1. LaZn3PbSi [P6_3/mmc, hexagonal]: DFT-PBEsol mean atomic volume 20.5 Å³/atom
2. Ga2AlAs3 [P3m1]: MS2 computed maximum gap around the Fermi energy 0.838 eV, computed energy gap between occupied and unoccupied states 0.838 eV
3. marcasite-type RuAs2 [Pnnm], Co substituting for Ru, 1 in 8: DFT-PBE (remark: doubtful: it includes the strain energy of another functional's geometry) energy of substitution 0.57 eV
4. gamma-Si3N4 [Fd-3m], neutral N vacancy, 28-atom cell, Si-rich: revPBE (remark: doubtful: it includes the strain energy of another functional's geometry) formation energy 3.23 eV
5. In6P3As2Sb [P-4m2, tetragonal], Sb_As⁰, 24-atom cell: revTPSS computed energy gap between occupied and unoccupied states 0.044 eV
6. CeNi2Ge2 [I4/mmm, tetragonal]: MACE-MPA-0 (machine-learned potential) mean atomic volume 16.7 Å³/atom
7. ScInAlN3 [P3m1, trigonal], In_Al⁰, 24-atom cell: DFT (LDA) average outward relaxation of the first-neighbor shell around the defect 0.102 angstrom, largest displacement of a host atom 0.104 angstrom
8. Ge5Si [P3m1, trigonal], B_Si (site 2 of 2), 1 in 6: SevenNet-0 (machine-learned potential) energy of substitution 1.26 eV
9. CdHgSSe(11-20) slab [R3m, rhombohedral], 8.6 Å film: HSE06+D3(BJ) ionisation energy 6.19 eV
10. CdInAlO4(11-20) slab [R3m, rhombohedral], 8.4 Å film: DFT-HSE06 E_vac − E_CBM 4.29 eV
11. SbAsO4 [P2_1/m, monoclinic], 2D sheet, 2 layers: r2SCAN+D3(BJ) ionisation energy 6.72 eV
12. In3GaP4 [P-43m]: PET-MAD-S 1.6+D3(BJ) (machine-learned potential) formation energy per atom -0.38 eV per atom
13. ZrWC [P3m1, trigonal], Zr_W⁰, 27-atom cell: DFT-r2SCAN average outward relaxation of the first-neighbor shell around the defect 0.069 angstrom, largest displacement of a host atom 0.069 angstrom
14. CdMg4ZnSe6 [P3m1]: SevenNet-0 (machine-learned potential) formation energy per atom -1.05 eV per atom
15. Hf2TiZrO8 [P-42m, tetragonal]: DFT-PBE mean atomic volume 11.0 Å³/atom
16. CdSn2O3 [C2/m], (100) surface, 13.7 Å film: vdW-DF-C09 (remark: doubtful: it includes the strain energy of another functional's geometry) surface energy per unit area 0.76 J/m2